Calculated properties

[r2SCAN meta-GGA] InGaZnO₄ (amorphous, quench rate = 270 K/ps), O atom (bonded to 4 Zn; 3.76 Å from the defect) at interstitial H (charge -1; as H on metal; nearest metals Zn at 1.7 Å, In at 1.8 Å, Zn at 2.9 Å, Ga at 3.2 Å and In at 3.4 Å) (remark: not checked against measurements; a learned potential made the glass; usually not the lowest form at this charge; includes a lasting rearrangement of the glass; without the cell's charged background, about 0.2 eV higher per unit of positive charge; with the core hole its sign may differ): ΔEB(O 1s, initial state) with respect to the pristine-film O average = 0.48 eV, initial-state contribution to the O 1s binding energy shift, referenced to the same atom with no defect present = 0.20 eV
[r2SCAN meta-GGA] amorphous indium gallium zinc oxide with an atomic ratio of In:Ga:Zn = 2:3:1, O atom (bonded to 2 In, 1 Ga and 1 Zn; 3.09 Å from the defect) at an O vacancy (charge +2; the missing O was bonded to 1 In, 1 Ga and 1 Zn; nearest metals In at 2.8 Å, Zn at 2.9 Å, Ga at 3.1 Å, In at 3.3 Å and Ga at 3.5 Å) (remark: not checked against measurements; a learned potential made the glass; includes a lasting rearrangement of the glass; without the cell's charged background, about 0.2 eV higher per unit of positive charge; with the core hole its sign may differ): ΔEB(O 1s, initial state) with respect to the pristine-film O average = -0.20 eV, initial-state contribution to the O 1s binding energy shift, referenced to the same atom with no defect present = -0.44 eV
[r2SCAN meta-GGA] amorphous indium gallium zinc oxide with an atomic ratio of In:Ga:Zn = 5:1:6, O atom (bonded to 1 In, 1 Ga and 2 Zn; 3.71 Å from the defect) at an O vacancy (charge 0; the missing O was bonded to 2 In and 2 Zn; nearest metals In at 1.6 Å, Zn at 1.8 Å, Zn at 2.1 Å, In at 2.3 Å and Ga at 3.7 Å) (remark: not checked against measurements; a learned potential made the glass; with the core hole its sign may differ): ΔEB(O 1s, initial state) with respect to the pristine-film O average = 0.31 eV, initial-state contribution to the O 1s binding energy shift, referenced to the same atom with no defect present = 0.00 eV
[r2SCAN meta-GGA] amorphous indium gallium zinc oxide with an atomic ratio of In:Ga:Zn = 3:1:2, O vacancy (charge +2) (remark: not checked against measurements; a learned potential made the glass; without the cell's charged background, about 0.2 eV higher per unit of positive charge; with the core hole its sign may differ; some sites include a lasting rearrangement of the glass): initial-state O 1s BE shift (avg. over O within 4 Å of the defect vs. same atoms without it, avg. of 21 sites) = 0.16 eV, initial-state chemical shift of the O 1s binding energy (average for neighbouring O atoms up to 4 Å from the defect, relative to their own defect-free values, lower end of the range over 21 sites) = -0.05 eV, initial-state chemical shift of the O 1s binding energy (average for neighbouring O atoms up to 4 Å from the defect, relative to their own defect-free values, upper end of the range over 21 sites) = 0.39 eV
[r2SCAN meta-GGA] amorphous Ga₂O₃ (a-Ga₂O₃), O atom (bonded to 3 Ga; 2.96 Å from the defect) at an O vacancy (charge +2; the missing O was bonded to 3 Ga; nearest metals Ga at 2.0 Å, Ga at 2.1 Å, Ga at 2.7 Å, Ga at 3.0 Å and Ga at 3.0 Å) (remark: not checked against measurements; a learned potential made the glass; without the cell's charged background, about 0.2 eV higher per unit of positive charge; with the core hole its sign may differ): ΔEB(O 1s, initial state) with respect to the pristine-film O average = 0.48 eV, initial-state contribution to the O 1s binding energy shift, referenced to the same atom with no defect present = 0.51 eV
[r2SCAN meta-GGA] amorphous indium gallium zinc oxide with an atomic ratio of In:Ga:Zn = 1:3:2, O atom (bonded to 3 Ga; 2.84 Å from the defect) at an O vacancy holding one H (charge +1; as H on metal; the missing O was bonded to 1 In, 1 Ga and 2 Zn; nearest metals Ga at 1.7 Å, Zn at 2.1 Å, Zn at 2.3 Å, In at 2.8 Å and Ga at 3.5 Å) (remark: not checked against measurements; a learned potential made the glass; without the cell's charged background, about 0.2 eV higher per unit of positive charge; with the core hole its sign may differ): ΔEB(O 1s, initial state) with respect to the pristine-film O average = 1.01 eV, initial-state contribution to the O 1s binding energy shift, referenced to the same atom with no defect present = -0.02 eV
[r2SCAN meta-GGA] amorphous indium gallium zinc oxide with an atomic ratio of In:Ga:Zn = 2:2:1, O atom (bonded to 1 In, 2 Ga and 1 Zn; 2.36 Å from the defect) at interstitial H (charge +1; as a hydroxyl; nearest metals Ga at 2.4 Å, Zn at 2.5 Å, Ga at 2.5 Å, Ga at 2.8 Å and In at 2.9 Å) (remark: not checked against measurements; a learned potential made the glass; includes a lasting rearrangement of the glass; without the cell's charged background, about 0.2 eV higher per unit of positive charge; with the core hole its sign may differ): ΔEB(O 1s, initial state) with respect to the pristine-film O average = 0.31 eV, initial-state contribution to the O 1s binding energy shift, referenced to the same atom with no defect present = 0.20 eV
[r2SCAN meta-GGA] amorphous InZnO_x (In/Zn = 1/1), O atom (bonded to 4 In; 3.31 Å from the defect) at interstitial H (charge -1; as a hydroxyl; nearest metals Zn at 2.5 Å, Zn at 2.6 Å, Zn at 2.7 Å, In at 2.8 Å and Zn at 3.0 Å) (remark: not checked against measurements; a learned potential made the glass; it may ionize in a larger cell; metals trap two of the electrons, and in HSE06 such forms are almost never as stable as charge +1; includes a lasting rearrangement of the glass; without the cell's charged background, about 0.2 eV higher per unit of positive charge; with the core hole its sign may differ): ΔEB(O 1s, initial state) with respect to the pristine-film O average = -0.03 eV, initial-state contribution to the O 1s binding energy shift, referenced to the same atom with no defect present = -0.19 eV
[r2SCAN meta-GGA] amorphous indium gallium zinc oxide with an atomic ratio of In:Ga:Zn = 1:1:2, O atom (bonded to 1 In, 1 Ga and 2 Zn; 3.85 Å from the defect) at an O vacancy holding two H (charge +2; as one H on metal and a hydroxyl; the missing O was bonded to 1 In and 3 Zn; nearest metals Zn at 2.0 Å, Zn at 2.0 Å, In at 2.1 Å, Zn at 2.4 Å and Zn at 3.6 Å) (remark: not checked against measurements; a learned potential made the glass; without the cell's charged background, about 0.2 eV higher per unit of positive charge; with the core hole its sign may differ): ΔEB(O 1s, initial state) with respect to the pristine-film O average = 0.35 eV, initial-state contribution to the O 1s binding energy shift, referenced to the same atom with no defect present = 0.17 eV
[r2SCAN meta-GGA] amorphous In-Ga-Zn oxide (In:Ga:Zn = 4:2:3), O atom (bonded to 2 In and 2 Zn; 3.63 Å from the defect) at interstitial H (charge -1; as a hydroxyl; nearest metals In at 2.6 Å, In at 2.8 Å, Zn at 2.8 Å, In at 2.9 Å and Zn at 3.0 Å) (remark: not checked against measurements; a learned potential made the glass; it may ionize in a larger cell; metals trap two of the electrons, and in HSE06 such forms are almost never as stable as charge +1; without the cell's charged background, about 0.2 eV higher per unit of positive charge; with the core hole its sign may differ): ΔEB(O 1s, initial state) with respect to the pristine-film O average = -0.03 eV, initial-state contribution to the O 1s binding energy shift, referenced to the same atom with no defect present = 0.08 eV
[r2SCAN meta-GGA] amorphous InGaO_x (In/Ga = 1/1), O atom (bonded to 1 In and 2 Ga; 3.05 Å from the defect) (the lower in shift of 2 such) at an O vacancy (charge +2; the missing O was bonded to 1 In and 2 Ga; nearest metals In at 2.1 Å, Ga at 2.2 Å, Ga at 2.3 Å, Ga at 2.7 Å and Ga at 3.2 Å) (remark: not checked against measurements; a learned potential made the glass; includes a lasting rearrangement of the glass; without the cell's charged background, about 0.2 eV higher per unit of positive charge; with the core hole its sign may differ): ΔEB(O 1s, initial state) with respect to the pristine-film O average = -0.53 eV, initial-state contribution to the O 1s binding energy shift, referenced to the same atom with no defect present = -0.12 eV
[r2SCAN meta-GGA] amorphous indium gallium zinc oxide with an atomic ratio of In:Ga:Zn = 2:1:2, O atom (bonded to 3 In and 1 Zn; 3.95 Å from the defect) at an O vacancy holding two H (charge +2; as one H on metal and a hydroxyl; the missing O was bonded to 2 In and 2 Zn; nearest metals In at 2.2 Å, In at 2.6 Å, Zn at 2.7 Å, Zn at 3.0 Å and In at 3.8 Å) (remark: not checked against measurements; a learned potential made the glass; the structure isn't a minimum in HSE06; without the cell's charged background, about 0.2 eV higher per unit of positive charge; with the core hole its sign may differ): ΔEB(O 1s, initial state) with respect to the pristine-film O average = 0.04 eV, initial-state contribution to the O 1s binding energy shift, referenced to the same atom with no defect present = 0.00 eV